crystal & space group & method & result \\
\hline
hexagonal Al$_{3}$Hf$_{3}$Ni$_{2}$Rh & P$\bar{6}$2m & r²SCAN & magnitude of C$_{Q}$(Al) 1.14 MHz; highest-frequency Al NQR line 0.333 MHz \\
rhombohedral BaBiBrCa & R$\bar{3}$m & r2SCAN+rVV10 & magnitude of C$_{Q}$(Ca) 0.598 MHz; highest-frequency Ca NQR line 0.128 MHz; EFG tensor eigenvalue V$_{zz}$ for Bi 0.196 ×10²¹ V/m²; bismuth electric field gradient (EFG) asymmetry parameter 0.00; magnitude of C$_{Q}$(Bi) 2.00 MHz; highest-frequency Bi NQR line 0.334 MHz \\
tetragonal Ag$_{2}$CaSr & P4/mmm & r²SCAN & magnitude of C$_{Q}$(Ca) 1.38 MHz; highest-frequency Ca NQR line 0.295 MHz; EFG tensor eigenvalue V$_{zz}$ for Ag -0.83 ×10²¹ V/m²; silver electric field gradient (EFG) asymmetry parameter 0.00 \\
monoclinic Cs$_{2}$Hg$_{2}$I$_{6}$Sr & C2/m & r2SCAN+rVV10 & magnitude of C$_{Q}$(Sr) 25.4 MHz; highest-frequency Sr NQR line 4.13 MHz \\
La5Co2Cu & I4/mcm & r²SCAN & magnitude of C$_{Q}$(Cu) 7.13 MHz; highest-frequency Cu NQR line 3.66 MHz \\
orthorhombic B$_{6}$NbTa$_{2}$Ti$_{2}$ & Cmmm & r²SCAN & magnitude of C$_{Q}$(Ta) 657 MHz; highest-frequency Ta NQR line 138 MHz; EFG tensor eigenvalue V$_{zz}$ for Nb 5.67 ×10²¹ V/m²; niobium electric field gradient (EFG) asymmetry parameter 0.59; magnitude of C$_{Q}$(Nb) 43.9 MHz; highest-frequency Nb NQR line 7.11 MHz \\
SrZrO3 & P4/mbm & r²SCAN & magnitude of C$_{Q}$(Zr) 1.66 MHz; highest-frequency Zr NQR line 0.497 MHz \\
tetragonal Pt$_{4}$SbSn$_{3}$Sr$_{2}$ & P$\bar{4}$m2 & r²SCAN & magnitude of C$_{Q}$(Sb) 200 MHz; highest-frequency Sb NQR line 60.1 MHz \\
orthorhombic BaCo$_{2}$Ga$_{2}$ & Fddd & r²SCAN & magnitude of C$_{Q}$(Co) 33.7 MHz; highest-frequency Co NQR line 6.73 MHz; EFG tensor eigenvalue V$_{zz}$ for Ga 10.9 ×10²¹ V/m²; gallium electric field gradient (EFG) asymmetry parameter 0.53; magnitude of C$_{Q}$(Ga) 45.1 MHz; highest-frequency Ga NQR line 23.6 MHz \\
tetragonal GaInMg$_{5}$ & P4/mmm & r²SCAN & magnitude of C$_{Q}$(Ga) 23.4 MHz; highest-frequency Ga NQR line 11.7 MHz \\
C2H8B2F6LiNO & Cmcm & r2SCAN+rVV10 & magnitude of C$_{Q}$(O) 8.56 MHz; highest-frequency O NQR line 2.31 MHz; EFG tensor eigenvalue V$_{zz}$ for N -4.62 ×10²¹ V/m²; nitrogen electric field gradient (EFG) asymmetry parameter 0.86; magnitude of C$_{Q}$(N) 2.29 MHz; highest-frequency N NQR line 2.21 MHz \\
orthorhombic NiPd$_{2}$Si & Cmcm & r²SCAN & magnitude of C$_{Q}$(Ni) 16.4 MHz; highest-frequency Ni NQR line 8.92 MHz; EFG tensor eigenvalue V$_{zz}$ for Si 2.74 ×10²¹ V/m²; silicon electric field gradient (EFG) asymmetry parameter 0.69 \\
Sr5Ge2As & I4/mcm & r²SCAN & magnitude of C$_{Q}$(As) 21.8 MHz; highest-frequency As NQR line 10.9 MHz \\
La2Cu3Ga2 & C2/m & r²SCAN & magnitude of C$_{Q}$(Ga) 14.8 MHz; highest-frequency Ga NQR line 7.47 MHz \\
orthorhombic Al$_{2}$CoSc$_{8}$ & Immm & r²SCAN & magnitude of C$_{Q}$(Al) 2.83 MHz; highest-frequency Al NQR line 0.827 MHz \\
tetragonal Au$_{2}$InLu$_{2}$ & P4/mbm & r²SCAN & magnitude of C$_{Q}$(In) 134 MHz; highest-frequency In NQR line 22.4 MHz \\
Cs4MgCl6 & R-3c & r2SCAN+rVV10 & magnitude of C$_{Q}$(Cl) 9.15 MHz; highest-frequency Cl NQR line 4.60 MHz \\
monoclinic Ca$_{2}$K$_{2}$Se$_{6}$U & C2/m & r2SCAN+rVV10 & magnitude of C$_{Q}$(Ca) 0.662 MHz; highest-frequency Ca NQR line 0.141 MHz; EFG tensor eigenvalue V$_{zz}$ for U 2.41 ×10²¹ V/m²; uranium electric field gradient (EFG) asymmetry parameter 0.47 \\
rhombohedral CaF$_{6}$Li$_{2}$Ni & R3 & r2SCAN+U & magnitude of C$_{Q}$(Ni) 0.264 MHz; highest-frequency Ni NQR line 0.132 MHz \\
monoclinic As$_{4}$HfNi$_{2}$Pd$_{2}$TiZr & Pm & r²SCAN & magnitude of C$_{Q}$(Zr) 13.7 MHz; highest-frequency Zr NQR line 4.10 MHz; EFG tensor eigenvalue V$_{zz}$ for Ti 0.63 ×10²¹ V/m²; titanium electric field gradient (EFG) asymmetry parameter 0.87; magnitude of C$_{Q}$(Ti) 3.74 MHz; highest-frequency Ti NQR line 0.736 MHz \\
Sc2MnAlC & P4/mmm & r²SCAN & magnitude of C$_{Q}$(Mn) 98.0 MHz; highest-frequency Mn NQR line 29.4 MHz; EFG tensor eigenvalue V$_{zz}$ for Al -1.14 ×10²¹ V/m²; aluminum electric field gradient (EFG) asymmetry parameter 0.00; magnitude of C$_{Q}$(Al) 4.05 MHz; highest-frequency Al NQR line 1.22 MHz \\
monoclinic F$_{6}$K$_{2}$V & C2/m & r2SCAN+U & magnitude of C$_{Q}$(V) 14.7 MHz; highest-frequency V NQR line 3.14 MHz \\
tetragonal GePSr & P4/nmm & r2SCAN+rVV10 & magnitude of C$_{Q}$(Ge) 89.9 MHz; highest-frequency Ge NQR line 15.0 MHz; EFG tensor eigenvalue V$_{zz}$ for P 5.20 ×10²¹ V/m²; phosphorus electric field gradient (EFG) asymmetry parameter 0.00 \\
rhombohedral Cl$_{2}$KNa & R$\bar{3}$m & r2SCAN+rVV10 & magnitude of C$_{Q}$(Na) 0.643 MHz; highest-frequency Na NQR line 0.322 MHz; EFG tensor eigenvalue V$_{zz}$ for Cl -0.171 ×10²¹ V/m²; chlorine electric field gradient (EFG) asymmetry parameter 0.00; magnitude of C$_{Q}$(Cl) 0.338 MHz; highest-frequency Cl NQR line 0.169 MHz \\